Calculated properties

With r2SCAN+U, we obtain for Na3Tl3PuI8 in R-3m a formation energy per atom of -1.18 eV atom⁻¹.
Calculations on La3AlTe6 in Cmc21 with r2SCAN+rVV10 yield an energy spacing of the two uppermost valence bands of 0.03 eV.